Calculated properties

Compound; Symmetry; System; Method; Result
MgCu2SiSeS3; Cm; -; HSE; calculated band gap 2.68 eV
Zr3AlN2; P63/mmc; -; r²SCAN; "density 6.11 g/cm³; energy above competing phases 46 meV/atom; cohesive energy 6.48 eV/atom; states at Fermi level 0.39 per eV per atom"
Th3La2BSb3; P63/mcm; -; r²SCAN; formation energy -0.97 eV per atom
AlSiTe; R-3m; -; r2SCAN+rVV10; bulk modulus 34 GPa
Cu2PbO2; C2/c; temperature: 900, bands: hse06, carriers: electrons, doping: 19; AMSET without the carriers' screening of phonons (r2SCAN's bands fitted to HSE06's, with spin-orbit coupling); "mobility of electrons at 900 K by AMSET 13 cm²/(V s); mobility of electrons at 900 K by AMSET along the second-best axis 12 cm²/(V s); share of polar phonons in the pure crystal's scattering of electrons at 900 K 99 %; rate at which polar phonons scatter electrons in the pure crystal at 900 K 292.2 per ps; mobility with 10¹⁹ electrons per cm³ at 900 K by AMSET 12 cm²/(V s); conductivity with 10¹⁹ electrons per cm³ at 900 K by AMSET 19 S/cm"
BiInLaAs; P21/m; -; r2SCAN+rVV10; bulk modulus 58 GPa
ordered ScGa0.5Al0.5; Fm-3m; (2 1 0)-oriented surface; r2SCAN+rVV10; work function 3.83 eV
ScYSiO5; C2/c; -; HSE; "calculated least direct gap 6.59 eV; density 4.04 g/cm³; energy above competing phases 3 meV/atom"
SnBrF; Pnma; -; B3LYP; formation energy -1.66 eV per atom
CdBaS2; R-3m; (11-23)-oriented surface; r2SCAN+rVV10; surface energy 0.55 J/m²
NiFeV2Ge2; P-4m2; temperature: 300; Boltzmann equation in r2SCAN; "mean lattice thermal conductivity in r2SCAN at 300 K 24.5 W/(m K); lattice thermal conductivity in its worst direction at 300 K by the Boltzmann equation in r2SCAN 21.62 W/(m K); ratio of the best direction's lattice thermal conductivity to the worst's at 300 K by the Boltzmann equation in r2SCAN 1.20; mean width of the phonons, as a share of their frequency, at 300 K by the Boltzmann equation in r2SCAN 0.39 %; share of the lattice thermal conductivity that is tunnelling between modes at 300 K by the Boltzmann equation in r2SCAN 0.52 %"
IrSbS3; Pnma; -; HSE06+D3; formation energy -0.50 eV per atom